Li4Mn2O10Si3 [C2/c, No. 15], neutral O vacancy defect (VO) by r2SCAN+U → total magnetic moment change ΔM upon vacancy formation 0.00 Bohr magnetons
Hf5In2N3 [R-3m, No. 166], neutral N vacancy defect (VN) by r²SCAN → total magnetic moment change ΔM upon vacancy formation 0.00 Bohr magnetons
Ag3VO4 [C2/c], neutral O vacancy by r2SCAN+rVV10 → total magnetic moment change ΔM upon vacancy formation 0.00 Bohr magnetons
CoFeNi3 [P4/mmm, No. 123], neutral Ni vacancy defect (VNi) by r²SCAN → total magnetic moment change ΔM upon vacancy formation -0.22 Bohr magnetons
NiSiY [Pnma, No. 62], neutral Ni vacancy defect (VNi) by r²SCAN → total magnetic moment change ΔM upon vacancy formation 0.00 Bohr magnetons
CdCu2Se2SnTe2 [C2, No. 5], neutral Se vacancy defect (VSe) by r2SCAN+rVV10 → total magnetic moment change ΔM upon vacancy formation 0.00 Bohr magnetons
Cd3GaSbTe3 [R3m, No. 160], neutral Te vacancy defect (VTe) by r2SCAN+rVV10 → total magnetic moment change ΔM upon vacancy formation 0.00 Bohr magnetons
AlN3SiSr [P21, No. 4], neutral N vacancy defect (VN) by r²SCAN → total magnetic moment change ΔM upon vacancy formation 1 Bohr magnetons
orthorhombic magnesium silicon nitride [Pna21, No. 33], neutral N vacancy defect (VN) by r²SCAN → total magnetic moment change ΔM upon vacancy formation 1 Bohr magnetons
Ag2CuSbSe4 [I-42m, No. 121], neutral Ag vacancy defect (VAg) by r2SCAN+rVV10 → total magnetic moment change ΔM upon vacancy formation 0.00 Bohr magnetons
K2Se3Sn [P21/c, No. 14], neutral Se vacancy defect (VSe) by r²SCAN → total magnetic moment change ΔM upon vacancy formation 0.00 Bohr magnetons
BiGeTe3 [R-3, No. 148], neutral Te vacancy defect (VTe) by r2SCAN+rVV10 → total magnetic moment change ΔM upon vacancy formation 0.00 Bohr magnetons
Cu2HgS2SnTe2 [C2, No. 5], neutral S vacancy defect (VS) by r2SCAN+rVV10 → total magnetic moment change ΔM upon vacancy formation 0.00 Bohr magnetons
Y2AlSe [Cmcm], neutral Al vacancy by r²SCAN → total magnetic moment change ΔM upon vacancy formation 0.00 Bohr magnetons
LuZr2N3 [P-3m1], neutral N vacancy by r²SCAN → total magnetic moment change ΔM upon vacancy formation 0.00 Bohr magnetons
GaSY2 [Cmcm, No. 63], neutral Y vacancy defect (VY) by r2SCAN+rVV10 → total magnetic moment change ΔM upon vacancy formation 0.00 Bohr magnetons
B2BeNa2O5 [C2/c, No. 15], neutral Be vacancy defect (VBe) by r²SCAN → total magnetic moment change ΔM upon vacancy formation 0.00 Bohr magnetons
Ni4TiGeO8 [F-43m], neutral O vacancy by r2SCAN+U → total magnetic moment change ΔM upon vacancy formation 0.00 Bohr magnetons
AgGaMg2S4 [Pmn21, No. 31], neutral Ag vacancy defect (VAg) by r2SCAN+rVV10 → total magnetic moment change ΔM upon vacancy formation 0.00 Bohr magnetons
Ag5Mg2Zn5 [C2/m, No. 12], neutral Zn vacancy defect (VZn) by r2SCAN+rVV10 → total magnetic moment change ΔM upon vacancy formation 0.00 Bohr magnetons
MnIrSi [Pnma], neutral Ir vacancy by r²SCAN → total magnetic moment change ΔM upon vacancy formation 1.07 Bohr magnetons
GaMoO3 [C2/c, No. 15], neutral Mo vacancy defect (VMo) by r2SCAN+U → total magnetic moment change ΔM upon vacancy formation 2 Bohr magnetons
ordered ZnTe0.5S0.5 [I-42d, No. 122], neutral S vacancy defect (VS) by r2SCAN+rVV10 → total magnetic moment change ΔM upon vacancy formation 0.00 Bohr magnetons
Fe2GeNTb [Cmcm, No. 63], neutral N vacancy defect (VN) by r²SCAN (remark: 4f moments left out) → total magnetic moment change ΔM upon vacancy formation 0.00 Bohr magnetons